DFT results

Hf₂O [P-3m1, trigonal] (on the lattice of Ti2O) was studied in r²SCAN, where its average nearest-neighbor distance equals 2.142 Å and its mean distance between the hafnium site and the 3 closest atoms equals 2.142 Å.
In₃SbSe₂ [I4/mmm, tetragonal] (+2.4% uniaxial strain along [110], other dimensions held) was studied in GGA-PBEsol, where its average nearest-neighbor distance equals 2.834 Å, its smallest first-neighbour distance of indium equals 2.772 Å and its maximum first-shell bond length around indium equals 3.029 Å.
ordered BaPdSi₀.₅Ge₂.₅ [Amm2, orthorhombic] (+2.4% shear strain between [010] and [100]) was studied in GGA-PBEsol, where its average nearest-neighbor distance equals 2.673 Å, its smallest first-neighbour distance of palladium equals 2.464 Å and its maximum first-shell bond length around palladium equals 2.554 Å.
RbAg₂H₂F [I4/mmm, tetragonal] (on the lattice of RbK2H2F) was studied in r²SCAN, where its average nearest-neighbor distance equals 2.056 Å and its mean distance between the silver site and the 6 closest atoms equals 2.725 Å.
BSi₂P [I-42d, tetragonal] (+2.4% uniaxial strain along [100], other dimensions held) was studied in r²SCAN, where its average nearest-neighbor distance equals 2.100 Å, its smallest first-neighbour distance of silicon equals 2.030 Å and its maximum first-shell bond length around silicon equals 2.031 Å.
Within r²SCAN, CsKO₂Cl [Cm, monoclinic] (on the lattice of CsRbO2Cl) is found to have an average nearest-neighbor distance of 2.387 Å and a mean distance between the potassium site and the 7 closest atoms of 3.054 Å.
Within r²SCAN, BaSrAuGa [R3m, rhombohedral] (on the lattice of BaSrIrGa) is found to have an average nearest-neighbor distance of 2.925 Å and a mean distance between the gold site and the 3 closest atoms of 2.517 Å.
Ti₆N [P-31m, trigonal] (+1.5% biaxial strain in the (0001) plane, other dimensions held) was studied in r²SCAN, where its average nearest-neighbor distance equals 2.086 Å, its smallest first-neighbour distance of titanium equals 2.086 Å and its maximum first-shell bond length around titanium equals 2.086 Å.
Within r²SCAN, ZrNbTi₂N₄ [Pmm2, orthorhombic] (on the lattice of ZrNbW2N4) is found to have an average nearest-neighbor distance of 2.189 Å and a mean distance between the titanium site and the 6 closest atoms of 2.189 Å.
Within r²SCAN, BeGePAs [I2₁2₁2₁, orthorhombic] (on the lattice of BeSnPAs) is found to have an average nearest-neighbor distance of 2.343 Å and a mean distance between the germanium site and the 4 closest atoms of 2.462 Å.
KLiTlSb [R3m, rhombohedral] (on the lattice of RbLiTlSb) was studied in r²SCAN, where its average nearest-neighbor distance equals 3.108 Å and its mean distance between the potassium site and the 11 closest atoms equals 3.877 Å.
ordered CaSe₀.₂S₀.₆Te₀.₂ [Cm, monoclinic] (on the lattice of Sr5SeS3Te) was studied in r²SCAN, where its average nearest-neighbor distance equals 2.971 Å and its mean distance between the calcium site and the 6 closest atoms equals 3.119 Å.
Within r²SCAN+D3(BJ), ordered GeS₁.₅Te₀.₅ [Pm, monoclinic] (on the lattice of Hf2S3Te) is found to have an average nearest-neighbor distance of 2.500 Å and a Ge-site bond distance averaged over the first neighbor shell of 2.527 Å.
Within r²SCAN+D3(BJ), NiSe₂ [P-3m1, trigonal] (+2.4% biaxial strain in the (0001) plane, other dimensions held) is found to have an average nearest-neighbor distance of 2.409 Å, a smallest first-neighbour distance of nickel of 2.409 Å and a maximum first-shell bond length around nickel of 2.409 Å.
Within r²SCAN, ZrCr₂SiC₄ [P3m1, trigonal] (on the lattice of TiCr2SiC4) is found to have an average nearest-neighbor distance of 1.901 Å and a mean distance between the zirconium site and the 4 closest atoms of 2.105 Å.
Within r²SCAN, VC2 [P6/mmm] (on the lattice of VB2) is found to have an average nearest-neighbor distance of 1.912 Å and a mean distance between the carbon site and the 3 closest atoms of 1.724 Å.